DFT results

At the PBEsol ΔSCF on HSE06 geometries level, an N atom (bonded to 1 Ge at 1.78 Å and 3 Ga at 2.04 to 2.06 Å; bonded to the added Ge; 1.3 Å into the GaN from the interface at the Ga face (0001) of GaN) at a Ga dangling bond (backed by three N) with Ge in place of the Ga (charge +2; 1.2 Å into the GaN from the interface at the Ga face (0001) of GaN) in a stack of SiO<sub>2</sub>/GaN stack with interfaces on the polar GaN faces (remark: atoms' shifts narrowly missed their lab check; one small model of the interface; a final state kept from drawing electrons into an empty level) shows a core-level N 1s binding-energy shift (relative to the mean line inside the GaN without the defect) of 1.48 eV, an initial-state part of the N 1s shift (relative to the mean line inside the GaN without the defect) of 1.55 eV and a final-state (screening) part of the N 1s shift (relative to the mean line inside the GaN without the defect) of -0.07 eV.

According to PBEsol ΔSCF on HSE06 geometries, an N atom (bonded to 3 Si at 1.72 to 1.78 Å; 4.2 Å from the defect's centre; 0.3 Å into the amorphous Si3N4 from the interface) at a Si vacancy (charge -1; spin moment 1 μB; 3.8 Å into the Si from the interface) in a stack of Si<sub>3</sub>N<sub>4</sub>/Si(001) (remark: atoms' shifts narrowly missed their lab check; one small model of the interface; the mean of any spin-split line; atoms move off their sites) has a core-level N 1s binding-energy shift (relative to the same atom without the defect) of -0.35 eV.

According to HSE06 ΔSCF, an N atom (bonded to 1 N at 1.51 Å and 2 Si at 1.80 to 1.90 Å; 3.1 Å from the defect's centre; 2.2 Å into the amorphous Si3N4 from the interface at the N face (000-1) of Al0.25Ga0.75N) at an N dangling bond (backed by two Ga and one Al) (charge +1; 0.6 Å into the Al0.25Ga0.75N from the interface at the N face (000-1) of Al0.25Ga0.75N) in a stack of Si<sub>3</sub>N<sub>4</sub>/Al<sub>0.25</sub>Ga<sub>0.75</sub>N stack with interfaces on the polar Al<sub>0.25</sub>Ga<sub>0.75</sub>N faces (remark: atoms' shifts narrowly missed their lab check; one small model of the interface; the defect has rebonded away from its first site) has a core-level N 1s binding-energy shift (relative to the same atom without the defect) of 3.22 eV.

According to r2SCAN ΔSCF, Mg on Ga's site next to Sc on Ga's site in wurtzite GaN in P63mc (charge -1, atom: N with 2 Ga at 1.90 Å, 1 Mg at 2.03 Å and 1 Sc at 2.03 Å, 2.0 Å from the defect) (remark: such values missed their lab check) has a core-level N 1s binding-energy shift (relative to the perfect crystal) of -1.37 eV, an initial-state part of the N 1s shift (relative to the perfect crystal) of -1.48 eV and a final-state (screening) part of the N 1s shift (relative to the perfect crystal) of 0.11 eV.